Calculated properties

With r²SCAN+SOC, we obtain for Sc6PtS2 (space group P-62m) a density of states within about 0.2 eV of the Fermi energy of 0.995 states/eV per atom.
Calculations on In5AlAs4Sb2 (space group P3m1) with MS1 yield a formation enthalpy of -0.23 eV atom⁻¹.
With HSE, we obtain for TaZnAl2 (space group P4/mmm) a density of states within about 0.2 eV of the Fermi energy of 0.361 states/eV per atom, an average electron speed at the Fermi level of 7.103 10⁵ m/s, a Voigt–Reuss–Hill shear modulus of 84.34 GPa, a Hill-averaged Young's modulus of 209.7 GPa, an E − E(I4/mmm) of 31.02 meV/atom and a νH of 0.243.
Calculations on Co3Pt4Cu5 (space group P3m1) (in the unit cell of Co3Ag4Cu5) with GGA-PBEsol yield a density of states within about 0.4 eV of the Fermi energy of 0.771 states/eV per atom, a spin polarization ratio near the Fermi energy of -33.89 %, a Voigt–Reuss–Hill shear modulus of 70.21 GPa, a Hill-averaged Young's modulus of 187.2 GPa, an elastic constant C11 of 347.6 GPa and an elastic constant C12 of 144.4 GPa.
With SCAN, we obtain for TiNbPt3Al3 (space group Pmm2) a density of states within about 0.2 eV of the Fermi energy of 0.574 states/eV per atom.
With vdW-DF-cx, we obtain for SnZr3S4Se4 (space group P3m1) a density of states within about 0.4 eV of the Fermi energy of 0.187 states/eV per atom.
With r²SCAN, we obtain for Ca2WSeO8 (space group P2/c) an orientationally averaged effective hole mass (harmonic average) of 2.348 m0.
Calculations on V2Fe3Al (space group P4/mmm) with GGA-PBEsol yield a formation enthalpy of -0.35 eV atom⁻¹.
With PET-MAD-S 1.6 (machine-learned potential), we obtain for MgInB4 (space group P6/mmm) (remark: doubtful: it relaxed to a cell whose proportions differ from the given one's by over 8%) a min. optical phonon freq. at Γ (imag. as negative) of 128.9 cm-1.
With r²SCAN+D3(BJ), we obtain for HP1-SiS2 (uniaxial [001] strain of -3.6%, laterally clamped) an orientationally averaged effective hole mass (harmonic average) of 1.227 m0, a ΔE vs. the undeformed cell of 8.299 meV/atom and a stress along the uniaxial loading direction (positive for tension) of -3.268 GPa.
With TM, we obtain for Sr4Ag3Sn (space group Pmm2) ((001) biaxial strain, ε = +3%) a theoretical energy gap of 0.00 eV.
With HSE, we obtain for a sheet of SnMgSSe a theoretical energy gap of 2.23 eV.